- orthorhombic VOBr$_{2}$ in Ama2, no. 40: a test of r²SCAN+U+rVV10's magnetic order (no splitting calculated) average altermagnetic spin splitting (HSE06) 0.000 eV
- triclinic Ca$_{2}$CoGaO$_{5}$ in P1, no. 1: a test of r²SCAN+U's magnetic order (no splitting calculated) average altermagnetic spin splitting (HSE06) 0.000 eV
- LiTiCl3 in F222: a study of an altermagnet's splitting in HSE06 (with r²SCAN+U+rVV10's k-mesh correction) (remark: from a coarse k-mesh) average altermagnetic spin splitting (HSE06) 0.007 eV
- monoclinic Na$_{2}$AgFeCl$_{6}$ in P2$_{1}$/c, no. 14: a test of r²SCAN+U+rVV10's magnetic order (no splitting calculated) average altermagnetic spin splitting (HSE06) 0.000 eV